YAlO3 in Pnma, at 9 GPa / r2SCAN meta-GGA / longest Y–X distance (X = first-shell neighbor): 2.548 angstrom / volume strain ε_V: -3.910 %
YGe3 in Cmcm, -2% uniaxial strain along [010] / r2SCAN meta-GGA / longest Y–X distance (X = first-shell neighbor): 3.224 angstrom / average strain perpendicular to the loading direction: 0.476 %
Y2Sc2Se3S in Pm, under biaxial strain of -3% in the (001) plane / r2SCAN meta-GGA / longest Y–X distance (X = first-shell neighbor): 2.940 angstrom / strain along the (001) plane normal: 2.572 %
YMoO3 in Pnma, +2.4% strain applied along the [001] axis / HSE06 hybrid DFT (remark: not the ground state) / longest Y–X distance (X = first-shell neighbor): 2.797 angstrom / average strain perpendicular to the loading direction: -0.823 %
LaYMo2N6 in Pm, +1.2% strain applied along the [001] axis / r2SCAN meta-GGA / longest Y–X distance (X = first-shell neighbor): 2.440 angstrom / average strain perpendicular to the loading direction: -0.355 %
K2YBiS4 in P2/m, +0.75% strain applied along the [100] axis / HSE06 hybrid DFT / longest Y–X distance (X = first-shell neighbor): 2.773 angstrom / average strain perpendicular to the loading direction: -0.191 %
Y2Ag2Se3S in Cm, at 6 gigapascals / r2SCAN meta-GGA / longest Y–X distance (X = first-shell neighbor): 2.834 angstrom / volume strain ε_V: -11.04 %
Y2ScInN4 in Cmmm, at 5 gigapascals / r2SCAN meta-GGA / longest Y–X distance (X = first-shell neighbor): 2.361 angstrom / volume strain ε_V: -2.619 %